First-principles data

At the PET-OMat-S (machine-learned potential) level, Au₂Ag₇ (space group P6̄2m) shows a G_Hill of 20.27 GPa, a Young's modulus (Voigt–Reuss–Hill average) of 56.83 GPa, an elastic stiffness c11 of 136.3 GPa, an elastic stiffness c12 of 88.22 GPa, an elastic stiffness c13 of 68.09 GPa and an elastic stiffness c33 of 145.5 GPa. According to hybrid DFT (HSE06), the (112̄0) surface of Ti₂Fe₃Sb₂ (space group R3m) (6.3 Å film) has a conduction band minimum below the vacuum level of 3.89 eV. At the Stillinger-Weber (force field) level, CdHgZn₂Te₄ (space group P4̄m2) shows a G_Hill of 18.24 GPa, a Young's modulus (Voigt–Reuss–Hill average) of 48.50 GPa, an elastic stiffness c11 of 79.05 GPa, an elastic stiffness c12 of 29.35 GPa, an elastic stiffness c13 of 36.26 GPa and an elastic stiffness c33 of 64.92 GPa. At the DD-r²SCANH level, Bi substituting for Se in Mg2SeTe (space group R3m) (1 in 16) shows a theoretical occupied-unoccupied gap of 1.957 eV, a total spin moment per cell of 1 μB and a highest spin magnetic moment among all atomic sites of 0.335 μB. According to hybrid DFT (HSE06), an O substitutional on F (site 1 of 2) in In₂TiF₆ (space group C2/m) (1 in 18) has a theoretical width of the largest electronic gap close to E_F of 0.977 eV, a theoretical occupied-unoccupied gap of 0.913 eV, a total spin moment per cell of 1 μB and a highest spin magnetic moment among all atomic sites of 0.138 μB. According to DFT (r2SCAN), Au₂Cu₃ (space group I4/mmm) has a lattice constant a of 3.104 Å, a cell length c of 14.47 Å, a volumetric mass density of 13.92 g/cm³, a mean nearest-neighbour distance of 2.601 Å and a minimum interatomic distance of 2.514 Å. At the DFT (r2SCAN) level, In substituting for Bi in Ag4SnBi (space group F-43m) (1 in 4) shows a lattice constant a of 7.944 Å, an average nearest-neighbor distance at the 16-coordinate dopant site of 3.308 Å and a relative variation of the volume per atom of -1.411 %. According to DFT (r2SCAN), a neutral N interstitial in HfZr2N3 (space group P-6m2) (48-atom cell) has a DOS near E_F (about ±0.4 eV) of 0.236 states/eV per atom. At the HSE12 level, Ga₄P₃As (space group P222₁) shows a theoretical width of the largest electronic gap close to E_F of 2.320 eV and a theoretical occupied-unoccupied gap of 2.320 eV. In the lab, GaP0.75As0.25 (alloy, F-43m) shows a band gap of 2.12 eV (300 K, indirect, single-crystal epitaxial film, optical measurement). According to DFT (LDA), AuAgSn₄ (space group C2/m) has a DOS near E_F (about ±0.4 eV) of 0.441 states/eV per atom. According to hybrid DFT (HSE06), an Al substitutional on In in In₂Ga₂PAs₃ (space group Amm2) (1 in 8) has a theoretical width of the largest electronic gap close to E_F of 0.977 eV and a theoretical occupied-unoccupied gap of 0.977 eV. At the hybrid DFT (HSE06) level, the (001) surface of La₈PdSn₂ (space group C2/m) (6.4 Å film) shows a work function φ of 3.06 eV.